First-principles data

LiAlH4 (space group Pnma) by r2SCAN -> mass that it can give off as H2 10.62 %